Simulation summary

| Formula | Space group | Functional | Result |
|---|---|---|---|
| half-Heusler PtSnZr | - | DFT-r2SCAN | stiffness coefficient c11 228 GPa; stiffness coefficient c12 105 GPa; stiffness coefficient c44 77.4 GPa |
| O6RhRuTa | P42nm | DFT-r2SCAN | stiffness coefficient c11 312 GPa; stiffness coefficient c12 238 GPa; stiffness coefficient c13 208 GPa; stiffness coefficient c33 401 GPa; stiffness coefficient c44 108 GPa; stiffness coefficient c66 239 GPa |
| P3RhSi3 | P1 | DFT-r2SCAN | stiffness coefficient c45 -12.9 GPa; stiffness coefficient c46 12.4 GPa; stiffness coefficient c56 11.3 GPa |
| ClMnO3Sr2 | P4/nmm | r2SCAN+U | stiffness coefficient c11 149 GPa; stiffness coefficient c12 70.9 GPa; stiffness coefficient c13 42.1 GPa; stiffness coefficient c33 67.4 GPa; stiffness coefficient c44 44.6 GPa; stiffness coefficient c66 80.8 GPa |
| Bi2Hf | Pnnm | r2SCAN+rVV10 | stiffness coefficient c44 52.6 GPa; stiffness coefficient c55 51.1 GPa; stiffness coefficient c66 45.7 GPa |
| Pt5Ga3 | Cmmm | DFT-r2SCAN | stiffness coefficient c44 90.9 GPa; stiffness coefficient c55 27.0 GPa; stiffness coefficient c66 71.6 GPa |
| C6H15NO2 | P-1 | r2SCAN+rVV10 | stiffness coefficient c24 0.5 GPa; stiffness coefficient c25 0.0 GPa; stiffness coefficient c26 -0.6 GPa; stiffness coefficient c34 3.5 GPa; stiffness coefficient c35 -1.4 GPa; stiffness coefficient c36 -1.2 GPa |
| B3TaW | Cmcm | DFT-r2SCAN | stiffness coefficient c44 233 GPa; stiffness coefficient c55 260 GPa; stiffness coefficient c66 245 GPa |